Calculated properties

When the reaction [C2H3O2]* + MoCl5 → Cl* + [C2H3O2]MoCl4 at a full inhibitor layer of acetic acid (bound by AcOH + OH* → C2H3O2* + H2O; 3.4 per nm²) on amorphous SiO2 with 4.1 OH per nm² (1.45 nm² cell, gas at 10 Pa) is calculated with transition-state theory on optB88-vdW//r²SCAN+rVV10 (remark: not checked against measurements; from a constrained structure, not a true saddle; one patch of a glass that a learned potential made; the slab has a lower form; with estimated vibrations), the log10 of the net rate per site in s⁻¹, ignoring competing reactions (250 °C) is -5.6, the log10 of the net rate per site in s⁻¹, ignoring competing reactions (400 °C) is -4.5 and the log10 of the net rate per site in s⁻¹, ignoring competing reactions (550 °C) is -3.8.
We ran transition-state theory on r²SCAN+rVV10 on the reaction [C4H10O3P]* + Ru(tmm)(CO)3 → [C4H10O3P]Ru(tmm)(CO)2* + CO (Ru(tmm)(CO)3 = tricarbonyl(trimethylenemethane)ruthenium) at a full inhibitor layer of butylphosphonic acid (bound by BuPO3H2 → PC4H10O3* + ½ H2; 5.6 per nm²) on clean TiN(100) (lateral cell area 1.78 nm², under 10 Pa of gas) (remark: not checked against measurements; from a constrained structure, not a true saddle; its electronic state is in doubt; the final products' energy is unknown; with estimated vibrations) and found that its log10 of the net rate per site in s⁻¹, ignoring competing reactions (150 °C) is -108.1, its log10 of the net rate per site in s⁻¹, ignoring competing reactions (250 °C) is -87.9 and its log10 of the net rate per site in s⁻¹, ignoring competing reactions (350 °C) is -74.1.
When the reaction [C4H9S]* + HfCp(NMe2)3 → NMe2* + [C4H9S]Hf(C5H5)(NMe2)2* (HfCp(NMe2)3 = (cyclopentadienyl)tris(dimethylamido)hafnium) at a full inhibitor layer of diethyl sulfide (bound by Et2S → C4H9S* + ½ H2; 2.7 per nm²) on pristine Cu(111) (lateral cell area 1.48 nm², under 10 Pa of gas) is calculated with transition-state theory on r²SCAN+rVV10 (remark: not checked against measurements; an unconfirmed saddle; the product can fall back, so it assumes a further step that takes 1 s; with estimated vibrations), the log10 of the net rate per site in s⁻¹, ignoring competing reactions (150 °C) is -26.3, the log10 of the net rate per site in s⁻¹, ignoring competing reactions (250 °C) is -24.3 and the log10 of the net rate per site in s⁻¹, ignoring competing reactions (350 °C) is -22.8.
When the reaction EtSH → SEt* + H* (by S-H scission; EtSH = ethanethiol) on pristine W(110) (lateral cell area 1.13 nm², under 10 Pa of gas) is calculated with transition-state theory on r²SCAN+rVV10 (remark: this method missed its lab check on sticking probabilities; an upper limit; no saddle was found), the log10 of the net rate per site in s⁻¹, ignoring competing reactions (150 °C) is 4.5, the log10 of the net rate per site in s⁻¹, ignoring competing reactions (250 °C) is 4.5, the log10 of the net rate per site in s⁻¹, ignoring competing reactions (350 °C) is 4.4 and the log10 of the net rate per site in s⁻¹, ignoring competing reactions (450 °C) is 4.4.
We ran transition-state theory on optB88-vdW//r²SCAN+rVV10 on the reaction [C2H3O2]* + Ru(tmm)(CO)3 → [C2H3O2]Ru(tmm)(CO)2* + CO (Ru(tmm)(CO)3 = tricarbonyl(trimethylenemethane)ruthenium) at a full inhibitor layer of acetic acid (bound by AcOH + OH* → C2H3O2* + H2O; 4.5 per nm²), less one molecule per cell, on m-ZrO2(-111) hydroxylated with 4.5 bridging OH nm⁻² (lateral cell area 1.33 nm², under 10 Pa of gas) (remark: not checked against measurements; an unconfirmed saddle; with estimated vibrations) and found that its log10 of the net rate per site in s⁻¹, ignoring competing reactions (150 °C) is -12.0, its log10 of the net rate per site in s⁻¹, ignoring competing reactions (250 °C) is -9.8 and its log10 of the net rate per site in s⁻¹, ignoring competing reactions (350 °C) is -8.3.
We ran transition-state theory on optB88-vdW//r²SCAN+rVV10 on the reaction N-H* + MoCl5 → N-MoCl4* + HCl at a full inhibitor layer of acetic acid (bound by AcOH + NH2* → C2H3O2* + NH3; 4.3 per nm²) on amorphous Si3N4 surface with 4.3 NH2 nm⁻² and 4.3 NH nm⁻² (lateral cell area 1.16 nm², under 10 Pa of gas) (remark: not checked against measurements; a higher saddle may lie on the way; from a constrained structure, not a true saddle; its edge-sharing tetrahedra may be unusually reactive; one patch of a glass that a learned potential made; the by-product is still bonded; the slab has a lower form; with estimated vibrations) and found that its log10 of the net rate per site in s⁻¹, ignoring competing reactions (250 °C) is 1.6, its log10 of the net rate per site in s⁻¹, ignoring competing reactions (400 °C) is 0.8 and its log10 of the net rate per site in s⁻¹, ignoring competing reactions (550 °C) is 0.3.
When the reaction C3H7Cl2OSi* + H2O → C3H8Cl2OSi + OH* at a full inhibitor layer of trichloro(propyl)silane (bound by Si(nPr)Cl3 + H* → SiC3H7Cl2* + HCl; 2.5 per nm²) on amorphous HfO2 with 6.7 OH/nm² (lateral cell area 1.19 nm², under 10 Pa of gas) is calculated with transition-state theory on rev-vdW-DF2//r²SCAN+rVV10 (remark: r2SCAN+rVV10 missed its lab check on layers' densities and losses; one patch of a glass that a learned potential made; the loss may only thin the layer), the log10 of the net rate per site in s⁻¹, ignoring competing reactions (150 °C) is -3.2, the log10 of the net rate per site in s⁻¹, ignoring competing reactions (250 °C) is -2.5, the log10 of the net rate per site in s⁻¹, ignoring competing reactions (350 °C) is -2.0 and the log10 of the net rate per site in s⁻¹, ignoring competing reactions (450 °C) is -1.7.
When the reaction O-H* + WCl5 → O-WCl4* + HCl at a full inhibitor layer of acetic acid (bound by AcOH + OH* → C2H3O2* + H2O; 5.4 per nm²), less one molecule per cell, on amorphous Al2O3 with 7.2 OH/nm² (lateral cell area 1.11 nm², under 10 Pa of gas) is calculated with transition-state theory on HSE06-D3(BJ)//r²SCAN+rVV10 (remark: not checked against measurements; from a constrained structure, not a true saddle; one patch of a glass that a learned potential made; the reference layer relaxed to a lower form; the slab has a lower form; with estimated vibrations), the log10 of the net rate per site in s⁻¹, ignoring competing reactions (250 °C) is -16.1, the log10 of the net rate per site in s⁻¹, ignoring competing reactions (400 °C) is -11.7 and the log10 of the net rate per site in s⁻¹, ignoring competing reactions (550 °C) is -9.6.
We ran transition-state theory on optB88-vdW//r²SCAN+rVV10 on the reaction Ru(EtCp)2 → Ru(EtCp)* + EtCp* (Ru(EtCp)2 = bis(ethylcyclopentadienyl)ruthenium) at a full inhibitor layer of 3-hexyne (bound by hexyne → C6H9* + ½ H2; 3.3 per nm²), less one molecule per cell, on pristine Mo(110) (lateral cell area 1.54 nm², under 10 Pa of gas) (remark: not checked against measurements; a spectator ligand has slipped on or left its metal; from a constrained structure, not a true saddle; the inhibitors move aside, over an unknown barrier; the product can fall back, so it assumes a further step that takes 1 s; with estimated vibrations) and found that its log10 of the net rate per site in s⁻¹, ignoring competing reactions (150 °C) is -19.9, its log10 of the net rate per site in s⁻¹, ignoring competing reactions (250 °C) is -18.8 and its log10 of the net rate per site in s⁻¹, ignoring competing reactions (350 °C) is -18.1.
We ran transition-state theory on r²SCAN+rVV10 on the reaction Ru(chd)(CO)3 → C9H7O3Ru* + H* (by C-H scission; Ru(chd)(CO)3 = tricarbonyl(1,3-cyclohexadiene)ruthenium) on Cu2O(100) with 5.6 bridging OH per nm² (a model of copper's native oxide) (1.43 nm² cell, gas at 10 Pa) (remark: this method missed its lab check on sticking probabilities; a by-product's leaving isn't counted; a lower path may exist; the product can fall back, so it assumes a further step that takes 1 s; with estimated vibrations) and found that its log10 of the net rate per site in s⁻¹, ignoring competing reactions (150 °C) is -14.7, its log10 of the net rate per site in s⁻¹, ignoring competing reactions (250 °C) is -12.2, its log10 of the net rate per site in s⁻¹, ignoring competing reactions (350 °C) is -11.3 and its log10 of the net rate per site in s⁻¹, ignoring competing reactions (450 °C) is -11.7.
We ran transition-state theory on optB88-vdW//r²SCAN+rVV10 on the reaction O-[C4H12NSi]* + Hf(NMe2)4 → O-Hf(NMe2)3* + [C4H12NSi]NMe2* (Hf(NMe2)4 = tetrakis(dimethylamido)hafnium) at a full inhibitor layer of bis(dimethylamino)dimethylsilane (bound by SiMe2(NMe2)2 + H* → SiC4H12N* + C2H7N; 2.0 per nm²) on amorphous TiO2 with 4.1 OH/nm² (lateral cell area 1.46 nm², under 10 Pa of gas) (remark: not checked against measurements; from a constrained structure, not a true saddle; one patch of a glass that a learned potential made; the product can fall back, so it assumes a further step that takes 1 s; the true top may be higher; with estimated vibrations) and found that its log10 of the net rate per site in s⁻¹, ignoring competing reactions (150 °C) is -7.8, its log10 of the net rate per site in s⁻¹, ignoring competing reactions (250 °C) is -9.9 and its log10 of the net rate per site in s⁻¹, ignoring competing reactions (350 °C) is -11.4.
When the reaction Ru(tmm)(CO)3 → Ru(tmm)(CO)2* + CO* (Ru(tmm)(CO)3 = tricarbonyl(trimethylenemethane)ruthenium) at a full inhibitor layer of 3-hexyne (bound by hexyne → C6H9* + H*; 2.6 per nm²), less one molecule per cell, on clean C54-TiSi2(001) (lateral cell area 1.57 nm², under 10 Pa of gas) is calculated with transition-state theory on optB88-vdW//r²SCAN+rVV10 (remark: not checked against measurements; other bonds change too; the product can fall back, so it assumes a further step that takes 1 s; the slab has a lower form; with estimated vibrations), the log10 of the net rate per site in s⁻¹, ignoring competing reactions (150 °C) is 3.2, the log10 of the net rate per site in s⁻¹, ignoring competing reactions (250 °C) is -0.3 and the log10 of the net rate per site in s⁻¹, ignoring competing reactions (350 °C) is -2.7.